Calculated properties

Compound, Space group, Functional, DOS near E_F (about ±0.4 eV) [states/eV per atom]
La2SbSe, "C2/m, #12", HISS, 0.359
fcc palladium, -, SG4, 1.773